Calculated properties

| Crystal | Symmetry | Case | Method | Result |
|---|---|---|---|---|
| NpAg5Cl12 | P-1, no. 2 | Np-237 Moessbauer spectrometry | r2SCAN+rVV10 | isomer shift against NpAl2 (Np) -4 mm/s |
| Np2NaCs3O9 | P-3m1, no. 164 | Np-237 Moessbauer spectrometry | r2SCAN meta-GGA | isomer shift against NpAl2 (Np) -76 mm/s; quadrupole coupling (Np) 47.19 mm/s; field gradient Vzz (Np) 24.1 ×10²¹ V/m²; field gradient's asymmetry (Np) 0.00 |
| NpSrNa2Te4 | P2/m, no. 10 | Np-237 Moessbauer spectrometry | r2SCAN+rVV10 | isomer shift against NpAl2 (Np) 5 mm/s |
| Pb2YNpO6 | P21/c | 237Np Mössbauer spectrum | r2SCAN meta-GGA | isomer shift against NpAl2 (Np) -37 mm/s |
| CsNp2Se6 | C2/m | 237Np Mössbauer spectrum | r2SCAN+rVV10 | isomer shift against NpAl2 (Np) 15 mm/s |
| NpSbSe4 | C2/m | 237Np Mössbauer spectrum | r2SCAN+rVV10 | isomer shift against NpAl2 (Np) -4 mm/s |
| NpCl3F | C2/m, no. 12 | Np-237 Moessbauer spectrometry | r2SCAN+rVV10 | isomer shift against NpAl2 (Np) -4 mm/s |
| NpRa4N5 | I4, no. 79 | Np-237 Moessbauer spectrometry | r2SCAN meta-GGA | isomer shift against NpAl2 (Np) -61 mm/s |
| EuNpP2 | R-3m | 237Np Mössbauer spectrum | r2SCAN meta-GGA | isomer shift against NpAl2 (Np) 5 mm/s |
| Gd6NpO12 | R-3 | 237Np Mössbauer spectrum | r2SCAN meta-GGA | isomer shift against NpAl2 (Np) -61 mm/s |
| K2SrNp2O7 | I4/mmm | 237Np Mössbauer spectrum | r2SCAN meta-GGA | isomer shift against NpAl2 (Np) -36 mm/s |
| NpKRbO4 | I4mm, no. 107 | Np-237 Moessbauer spectrometry | r2SCAN meta-GGA | isomer shift against NpAl2 (Np) -59 mm/s |
| NpCrHgO6 | C2/c, no. 15 | Np-237 Moessbauer spectrometry | r2SCAN meta-GGA | isomer shift against NpAl2 (Np) -56 mm/s |
| NpCuNaCl6 | P-31c, no. 163 | Np-237 Moessbauer spectrometry | r2SCAN+rVV10 | isomer shift against NpAl2 (Np) -3 mm/s |
| NpK4S5 | I4/m, no. 87 | Np-237 Moessbauer spectrometry | r2SCAN+rVV10 | isomer shift against NpAl2 (Np) -29 mm/s |
| Pa3NpN7 | Cmcm | 237Np Mössbauer spectrum | r2SCAN meta-GGA | isomer shift against NpAl2 (Np) -50 mm/s |
| TaNpCsO6 | Imma, no. 74 | Np-237 Moessbauer spectrometry | r2SCAN meta-GGA | isomer shift against NpAl2 (Np) -63 mm/s |
| NpHgPbCl6 | P-31c, no. 163 | Np-237 Moessbauer spectrometry | r2SCAN+rVV10 | isomer shift against NpAl2 (Np) -3 mm/s |
| Np2ThF11 | Ibam, no. 72 | Np-237 Moessbauer spectrometry | r2SCAN meta-GGA | isomer shift against NpAl2 (Np) 15 mm/s |
| NpPtKS3 | Cmcm, no. 63 | Np-237 Moessbauer spectrometry | r2SCAN meta-GGA | isomer shift against NpAl2 (Np) 3 mm/s |
| NpMnNa2Se4 | P2/m, no. 10 | Np-237 Moessbauer spectrometry | r2SCAN meta-GGA | isomer shift against NpAl2 (Np) 0.00 mm/s |
| Na4MgNp3N8 | R-3m | 237Np Mössbauer spectrum | r2SCAN meta-GGA | isomer shift against NpAl2 (Np) -47 mm/s |
| NpCu3Tl2F12 | R-3m, no. 166 | Np-237 Moessbauer spectrometry | r2SCAN+rVV10 | isomer shift against NpAl2 (Np) -7 mm/s |
| NpPd2K2Se4 | C2/m, no. 12 | Np-237 Moessbauer spectrometry | r2SCAN+rVV10 | isomer shift against NpAl2 (Np) 5 mm/s |